ZrMnRh₂ (space group Fm-3m) was studied in DFT (r2SCAN), where its near-Fermi-level density of states (DOS, window half-width ≈ 0.2 eV) equals 0.300 states/eV per atom, its average band velocity magnitude at EF equals 4.625 10⁵ m/s, its spin polarization near the Fermi level equals 1.31 % and its maximum local spin moment equals 4.067 Bohr magnetons.
The (010) surface of IrTe5 (space group C2/m) (4.1 Å film) was studied in MS1 (remark: doubtful), where its near-Fermi-level density of states (DOS, window half-width ≈ 0.2 eV) equals 0.321 states/eV per atom.
V₅Se₂S₂ (space group C2/m) was studied in hybrid DFT (HSE06), where its near-Fermi-level density of states (DOS, window half-width ≈ 0.2 eV) equals 0.428 states/eV per atom.
Within DFT (r2SCAN), the (001) surface of LaRhIn2 (space group Cmcm) (15.8 Å film) is found to have a near-Fermi-level density of states (DOS, window half-width ≈ 0.2 eV) of 0.523 states/eV per atom.
Within hybrid DFT (HSE06), the (110) surface of Y2PdGa (space group Fm-3m) (9.9 Å film) is found to have a near-Fermi-level density of states (DOS, window half-width ≈ 0.2 eV) of 0.329 states/eV per atom.
VWRu (space group P4/nmm) was studied in DFT (r2SCAN), where its near-Fermi-level density of states (DOS, window half-width ≈ 0.2 eV) equals 0.629 states/eV per atom.
The (110) surface of Au4Ag4Sn (space group I4/mmm) (12.6 Å film) was studied in DFT (r2SCAN) (remark: doubtful), where its near-Fermi-level density of states (DOS, window half-width ≈ 0.2 eV) equals 0.246 states/eV per atom.
Within optB88-vdW, the (110) surface of HfAgCuIn (space group F-43m) (11.5 Å film) (remark: doubtful) is found to have a near-Fermi-level density of states (DOS, window half-width ≈ 0.2 eV) of 0.514 states/eV per atom.
Within DFT (PBEsol), a (11-20) slab of WRuNiSi₃ (space group R3m) (thickness t = 3.9 Å) is found to have a near-Fermi-level density of states (DOS, window half-width ≈ 0.2 eV) of 0.753 states/eV per atom.
A (11-20) slab of TiTaW (space group P3m1) (thickness t = 4.5 Å) was studied in vdW-DF, where its near-Fermi-level density of states (DOS, window half-width ≈ 0.2 eV) equals 1.550 states/eV per atom.
Within PBEsol+SOC, MoFe₄ (space group I4/m) is found to have a near-Fermi-level density of states (DOS, window half-width ≈ 0.2 eV) of 0.734 states/eV per atom, a maximum local spin moment of 2.139 Bohr magnetons and a largest magnitude of the atomic orbital moment μL of 0.054 Bohr magnetons.
A (110) slab of CaSc₂In₃ (space group P4/mmm) (thickness t = 10.1 Å) was studied in DFT (r2SCAN) (remark: doubtful), where its near-Fermi-level density of states (DOS, window half-width ≈ 0.2 eV) equals 0.617 states/eV per atom.
Within DFT (PBEsol), a (001) surface slab of Zr₄NbC₄ (thickness ≈ 9 Å, indices referred to the ordered cell) is found to have a near-Fermi-level density of states (DOS, window half-width ≈ 0.2 eV) of 0.416 states/eV per atom.
Within vdW-DF3-opt2, the (10-11) surface of Cu6Zn (space group R-3) (12.7 Å film) is found to have a near-Fermi-level density of states (DOS, window half-width ≈ 0.2 eV) of 0.310 states/eV per atom.
Within r²SCAN+SOC, a (100) slab of Ti₄Mo (space group P2₁/m) (thickness t = 8.9 Å) is found to have a near-Fermi-level density of states (DOS, window half-width ≈ 0.2 eV) of 1.357 states/eV per atom.
CoAg₂Cu₃ (space group P-3m1) was studied in HSE12s (remark: doubtful: the cells may be in different spin or electronic states, so their differences needn't come from the stated change), where its near-Fermi-level density of states (DOS, window half-width ≈ 0.2 eV) equals 0.242 states/eV per atom, its spin polarization near the Fermi level equals -9.39 % and its maximum local spin moment equals 1.965 Bohr magnetons.